compound	system	theory	remark	net areal density of Cu atoms added per cycle at 100 °C [atoms/nm²]
thermal ALD of Cu on Cu(111) from [CuI]3, then Zn(C2H5)2	doses: 10 Pa for 2 s then 100 Pa for 10 s, with 5 s purges	a mean-field microkinetic model on rev-vdW-DF2 (worse than guessing on published processes)	this model missed its lab check; growth may be false or begin too cold, as the functionals may put it too far downhill; self-limited growth; growth may be false, as a reactant would probably just condense	28